Calculated properties

Formula	Case	Functional	Remark	Magnitude of the imaginary mode of S in a rigid host, lowest of three modes [cm^-1]	Frozen-host S vibrational frequency ν2 (second of three in ascending order) [cm^-1]	Frequency of the highest of three localized S vibrations with the host held fixed [cm^-1]
single S atom inserted into amorphous Ta4N5	in one cell, at the highest saddle of the easiest endless path, with nearby atoms N 1.96, Ta 2.40, Ta 2.46, Ta 2.47, Ta 2.76 Å away	r2SCAN meta-GGA	a learned potential made the glass	192	377	407